First-principles data

Crystal  Space group  Functional  Electron effective mass me* at 11° to [101̄] [m_0]  Electron effective mass me* along the b direction [m_0]  Electron effective mass me* at 9° to [101] [m_0]
Li2Y2PaSe6  C2/m  r2SCAN+rVV10  0.60  0.73  0.79